1. Cs2Ni5Al2O6(AsO4)2 (P-1): r2SCAN+U+rVV10 (remark: the magnetic order is undecided) net magnetic moment 0.24 μB/atom
2. V2O5 (No. 115): r²SCAN net magnetic moment 0.00 μB/atom
3. Ra2CaH2O2 (No. 139): HSE06 net magnetic moment 0.00 μB/atom
4. Fe2CoPd2 (No. 139): r²SCAN net magnetic moment 1.75 μB/atom
5. Ti2ZnSb3 (P-4m2): r²SCAN (remark: the magnetic order is undecided) net magnetic moment 0.00 μB/atom
6. Li2ZnSiC2 (No. 122): r²SCAN net magnetic moment 0.00 μB/atom
7. Li7Zr4N7 (No. 156): r²SCAN net magnetic moment 0.00 μB/atom
8. Cd6Si2As5Cl5 (No. 5): r2SCAN+rVV10 net magnetic moment 0.00 μB/atom
9. OsSiS (No. 31): r2SCAN+rVV10 net magnetic moment 0.00 μB/atom
10. Li4Ho3ScTe8 (No. 166): r2SCAN+rVV10 (remark: 4f moments left out) net magnetic moment 0.00 μB/atom
11. Zn2PtO4 (P21/m): HSE06 net magnetic moment 0.00 μB/atom
12. Li9In2N5 (No. 2): r²SCAN net magnetic moment 0.00 μB/atom